Sc2GaAl (space group Amm2) | DFT-r2SCAN (remark: the magnetic order is undecided) | net magnetic moment μ 0.00 Bohr magnetons per atom
CsCuI3 (space group I4/mmm) | DFT-r2SCAN | formation energy from the elements -0.83 eV atom⁻¹
Cs3KCl4 (space group Pm-3m) | DFT-PBE | calculated E_g (direct) 4.68 eV
Tl-2212 (Tl2Ba2CaCu2O8) | DFT-r2SCAN | calculated energy gap 0.00 eV
Ca4VO5 (space group R-3m) | r2SCAN+U | calculated energy gap 1.82 eV
GdTiSbO6 (space group P312) | r2SCAN+U | formation energy from the elements -2.87 eV atom⁻¹
AcThO2N (space group P3m1) | DFT-r2SCAN | mass density 9.74 g/cm^3 | decomposition energy (negative if stable) 49 meV per atom | E_coh 7.01 eV atom⁻¹
SrCu2ZnO4 (space group P4/mmm) | DFT-r2SCAN | volume per atom 13.4 Å3/atom
NaLi3TiO4 (space group P-43m) | r2SCANh | net magnetic moment μ 0.00 Bohr magnetons per atom
LiVN2 (space group P4_12_12) | DFT-r2SCAN | volume per atom 11.5 Å3/atom
BaPbTc2O6 (space group Fm-3m) | DFT-r2SCAN | calculated E_g (direct) 1.53 eV
P4O8 (space group C2/c) | r2SCAN+D4 | mass density 2.60 g/cm^3 | decomposition energy (negative if stable) 75 meV per atom [experiment: P4O8 (phase not stated): density 2.53 g/cm³]
CuScCl4 (space group Cmcm) | DFT-r2SCAN | formation energy from the elements -1.77 eV atom⁻¹
VCl3 (space group C2/c) | r2SCAN+U+rVV10 | largest local moment 1.68 Bohr magnetons | net magnetization 0.00 T | energy of the lowest non-ferromagnetic order relative to the ferromagnetic state -59 meV per magnetic atom
HfNbTe (space group P4/nmm) | DFT-PBE | volume per atom 24.3 Å3/atom
Pb2ZrTiO6 (space group P4mm) | DFT-PBE | volume per atom 14.4 Å3/atom
BaSrPb (space group F-43m) | DFT-HSE06 | calculated energy gap 0.46 eV
RbMnWBr6 (space group Pmma) | r2SCAN+U+rVV10 | volume per atom 34.8 Å3/atom
Rb3FeO3 (space group P2_1/m) | DFT-r2SCAN | volume per atom 22.9 Å3/atom
Cs2InGaH4 (space group Pmma) | DFT-r2SCAN | volume per atom 24.6 Å3/atom
YCu2As2 (space group P-3m1) | DFT-r2SCAN | volume per atom 18.6 Å3/atom
UFe2B6 (space group Immm) | DFT-r2SCAN | volume per atom 8.8 Å3/atom
Cu2Cr2O7Cl2 (space group C2/m), element: Li | DFT-r2SCAN | average Li binding energy at interstitial sites 3.61 eV atom⁻¹ | V_avg for Li intercalation 3.61 V | volume expansion upon Li insertion -2.1 % | lithium uptake in atoms per formula unit 1 | energy above the convex hull of competing phases when fully loaded with lithium 63 meV per atom
SrAcMnFeO6 (space group P4/nmm) | r2SCAN+U | formation energy from the elements -2.72 eV atom⁻¹